Calculated properties

Formula, Symmetry, Case, Theory, Remark, Result
Ba4SbTe2Br, I4/mmm, "(100) surface, 6.9 Å film", HISS, -, theoretical E_g (direct) 1.711 eV
Cs2Tl2Te2Se, "P-1, #2", -, r2SCAN meta-GGA, -, cell volume per atom 44.2 Å³/atom
Zn2SnGeN4, I-4, "Al substituting for Zn (site 1 of 2), 1 in 8", OFR2, -, theoretical largest E_g near the Fermi energy 0.724 eV; theoretical electronic gap between occupied and empty levels 0.000 eV
TiMn2S6, -, "neutral S vacancy (V_S) (next to 3 Mn) in a sheet, periodic cell with 27 atoms", HSE06 hybrid DFT, "doubtful: the run may have ended in a false, metastable or unconverged electronic or spin state", total spin moment per cell 18 Bohr magnetons; maximum local spin moment 3.581 Bohr magnetons
Mg3Rh2Zn4, C2/m, "(100) surface, 8.3 Å film", DFT (PBEsol), -, surface energy 1.55 J/m^2
PtNiCuRu, "Imm2, #44", -, r2SCAN meta-GGA, -, VRH shear modulus G 79.40 GPa; polycrystalline Young's modulus (Hill) 214.7 GPa; highest Γ-point phonon frequency of the simulation cell 244.5 cm^-1; mixing enthalpy with respect to P4mm PtNiCu2 and P4mm PtNiRu2 133.8 meV atom⁻¹; ν_VRH 0.352; v_L (polycrystal) 5.067 km/s
RhInBi, "F-43m, #216", "(110) slab, film thickness 11.4 Å", DFT-LDA, doubtful: it includes the strain energy of another functional's geometry, surface energy 0.98 J/m^2
La3Pd2CuAl3, "P-62m, #189", "(10-10) slab, film thickness 18.8 Å", HSE06 hybrid DFT, doubtful: it includes the strain energy of another functional's geometry, surface energy 1.13 J/m^2
Ru4PdSi5, P4/mmm, "(101) surface, 11.4 Å film", mBEEF, -, work function 4.80 eV
Ge7Si3, "I-4m2, #119", "Sb replacing Ge (Sb_Ge) (site 3 of 4), substituted fraction x = 1/21", r²SCAN+rVV10, doubtful: it includes the strain energy of another functional's geometry, energy of substitution 1.15 eV
Mg3Y4Ru2, P2/m, "(110) surface, 3.4 Å film", AM05, -, work function 2.31 eV
CaCuSb, "P6_3/mmc, #194", "(11-20) slab, film thickness 8.8 Å", HSE06 hybrid DFT, doubtful: this k-mesh is coarse for a metal, EA 2.86 eV